r2SCAN+rVV10 predicts that the etch step (*O)GeF3 + H2O(g) → *OH + GeF3(OH)(g) (H2O breaking the last Ge-O back bond; once the site has reacted with 2 HF; Ge in place of the reacting Si atom; the site also has a dative bond to *OH) on α-cristobalite SiO2(101) with 4.9 single silanols per nm² (1.63 nm² cell) has a change in the cell's outward dipole (after the step, with any gaseous product gone, from the surface before the step) of -0.06 e Å.
B2GP-PLYP-D3(BJ)//ωB97X-D3(BJ) gives the gas-phase dissociation GaH(NMe2)2 → GaH(NMe2) + NMe2 (remark: not checked against measurements) a bond dissociation energy at 0 K of 3.25 eV.
PBEsol + harmonic transition-state theory on rescaled r2SCAN geometries and vibrations gives Cl migration by the interstitial mechanism in OsAl (Pm-3m) (under 1 bar of Cl2, as if the solution stayed dilute and no compound formed) (remark: not checked against measurements; the small cell strains the saddle, raising its energy; the barrier differs much at the rougher settings that chose the path) a log10 of the permeability in atoms/(m s) (100 °C) of -72.6, a log10 of the permeability in atoms/(m s) (400 °C) of -32.4 and a log10 of the permeability in atoms/(m s) (800 °C) of -13.7.
a collision-limit estimate on ωB97M-V//PBE0-D3(BJ) gives the gas-phase reaction SiMe3(NMe2) → SiMe2(NMe2) + Me (remark: not checked against measurements) a log10 of an upper bound on the high-pressure rate constant in s⁻¹ (200 °C) of -24.1, a log10 of an upper bound on the high-pressure rate constant in s⁻¹ (300 °C) of -16.7 and a log10 of an upper bound on the high-pressure rate constant in s⁻¹ (400 °C) of -11.5.
r2SCAN+rVV10 predicts that a free-standing (110) film of 2 cation layers cut from tetragonal (P42/nmc) ZrO2 (indexed on a 3.6 × 3.6 × 5.2 Å cell, with 2 H2O taken up on each face per 26 Å² cell) (remark: not checked against measurements) has a spacing between cation layers 1 and 2 (counted from the surface, mean of both faces) of 2.548 Å.
PBEsol on HSE06 geometries predicts that Zn on the Ga site (Zn_Ga) in InGaZnO4 (indium gallium zinc oxide) (P2/m, monoclinic) (Ga and Zn ordered in rows, charge 0, spin 1/2, about Cs symmetry, nucleus: Zn with 5 O at 1.96 to 2.17 Å, 2.07 Å from the atom with the most spin, mean of 2 alike) has a quadrupole coupling eQVzz/h of ⁶⁷Zn of 12.0 MHz and a net spin on the atom (in its Voronoi cell) of 0.021 electrons.
HSE06 on r2SCAN geometries gives a Ga atom (bonded to 4 O; 2.31 Å from the defect) at interstitial H (charge -1; as a hydroxyl; nearest metals Ga at 2.3 Å, Zn at 2.5 Å, Zn at 2.5 Å, Zn at 2.5 Å and Ga at 2.6 Å) in amorphous 4:2:3 indium-gallium-zinc oxide (remark: such values missed their lab check; a learned potential made the glass; it may ionize in a larger cell; metals trap two of the electrons, and in HSE06 such forms are almost never as stable as charge +1) a quadrupole coupling C_Q of ⁷¹Ga of 22.6 MHz.
r2SCAN meta-GGA gives N in an interstitial position (N_i) in Cu (Fm-3m, cubic) (remark: not checked against measurements) a formation energy relative to that of N's most stable site of 0.00 eV.